DFT results

reactant complex of the gas-phase reaction Ru(C2H5)Cp(CO)2 + Si(O)(OSiH3)3 → Ru(CH3CH)Cp(CO)2 + Si(OH)(OSiH3)3, doublet; second reactant: a molecular model of a non-bridging oxygen, which is an Si-O radical; surface modeled: silica by PBE0-D3(BJ)//ωB97X-D3(BJ) (remark: not checked against measurements) => enthalpy at 298 K relative to the separated reactants -102.2 kJ/mol
TiN/o-Hf0.5Zr0.5O2/TiN stack in short circuit ((001)-oriented Pca2_1 film, Ti-terminated (111) electrodes), 8 cation planes thick, ordered alloy, rock-salt TiN strained to fit the film, abrupt single-domain model, polarization counted from cubic fluorite, with 1/2 F added for each outermost cation at its top interface, polarized toward the top interface, at the interface that the polarization points away from by r2SCAN+rVV10 (remark: not checked against measurements) => areal density of contacts from the film's O to the electrode's Ti 22.7 per nm², shortest length of contacts from the film's O to the electrode's Ti 2.08 Å, mean length of contacts from the film's O to the electrode's Ti 2.15 Å, areal density of contacts from the film's Zr to the electrode's Ti 13.9 per nm², shortest length of contacts from the film's Zr to the electrode's Ti 2.91 Å, mean length of contacts from the film's Zr to the electrode's Ti 3.47 Å
CH3CHC(ads) → CH2CHC(ads) + H(ads) on the Ru(10-15) surface by r2SCAN+rVV10//rev-vdW-DF2 (remark: not checked against measurements) => reaction energy (each species adsorbed separately) -0.66 eV
amorphous Si3N4 with 4.3 NH2 and 4.3 NH per nm², dimethylbis(methylcyclopentadienyl)hafnium adsorbed on a full inhibitor layer of acetylacetone (enol) (bound by Hacac + NH2* → C5H7O2* + NH3; 3.4 per nm²), 1.16 nm² cell by optB88-vdW//r2SCAN+rVV10 (remark: not checked against measurements; one patch of a glass that a learned potential made; the slab has a lower form) => molecular adsorption energy (negative if bound) -0.98 eV
a-InGaZnO4 obtained at a quenching rate of 270 K ps⁻¹, O atom (bonded to 3 In and 2 Zn at 2.08 to 2.43 Å), undefected host, quenched structure no. 7 by r2SCAN meta-GGA (remark: such values missed their lab check; a learned potential made the glass) => quadrupole coupling C_Q of ¹⁷O 1.75 MHz, field-gradient asymmetry η 0.49
the gas-phase dissociation SnCp(OH)⁺ → Sn(OH)⁺ + Cp by ωB97M-V//ωB97X-D3(BJ) (remark: not checked against measurements) => dissociation energy at 0 K 1.32 eV
monoclinic Ga2O3, Co at the Ga position, most stable geometry for each charge state by HSE06 hybrid DFT (remark: the spin is unsure; not checked against measurements) => lowest principal value of the elastic dipole (positive if it expands the crystal) (charge 0) -5.2 eV, middle principal value of the elastic dipole (positive if it expands the crystal) (charge 0) -4.8 eV, highest principal value of the elastic dipole (positive if it expands the crystal) (charge 0) -4.5 eV
reaction Ti(Cp)* → Ti(cyclo[CCHCHCHCH])* + H* on Al-terminated Al3Ti(110) by r2SCAN+rVV10//rev-vdW-DF2 (remark: the same calculation in rev-vdW-DF2 missed its lab check) => activation barrier from the adsorbed reactant 1.96 eV
antipolar orthorhombic (Pbca) Hf0.5Zr0.5O2 with Y on 6.25% of the cation sites and compensating vacancies on 1.56% of the O sites, clamped to the polar phase's (111) plane at -3% biaxial strain, in its own lowest orientation, one quasi-random Hf15Zr15Y2O63 cell by DFT-LDA (remark: not checked against measurements) => energy relative to the polar Pca21 film -11.1 meV per formula unit
single interstitial Al atom in a-Ga2O3, q = +3, E_F = E_g/2 above the VBM, average of the lowest-energy sites of all cells by r2SCAN meta-GGA (remark: not checked against measurements; a learned potential made the glass) => solution energy (against bulk Al) -6.22 eV, solution energy (against a free Al atom) -9.81 eV
α-Al2O3, F at the O position, relaxed off-site F, interstitial–vacancy-like configuration, defect charge -1 by GGA-PBEsol => distance from F to Al (the nearest Al among the neighbors of F and of its starting site) 1.76 Å, stretching force constant between F and Al (the nearest Al among the neighbors of F and of its starting site) 12.0 eV/Å², distance from F to Al (the 2nd nearest Al among the neighbors of F and of its starting site) 1.96 Å, stretching force constant between F and Al (the 2nd nearest Al among the neighbors of F and of its starting site) 2.3 eV/Å², distance from F to O (the nearest O among the neighbors of F and of its starting site) 2.22 Å, stretching force constant between F and O (the nearest O among the neighbors of F and of its starting site) 7.8 eV/Å²
clean Cu(111), reaction AlMe2(OiPr) → C5H12AlO* + H* (by C-H scission; AlMe2(OiPr) = isopropoxodimethylaluminium) at a full inhibitor layer of butanethiol (bound by BuSH → C4H9S* + ½ H2; 6.1 per nm²), less one molecule per cell,, lateral cell area: 1.48 nm² by optB88-vdW//r2SCAN+rVV10 (remark: not checked against measurements; the inhibitors move aside, over an unknown barrier) => reaction energy (from the separated reactants to the adsorbed products) -0.16 eV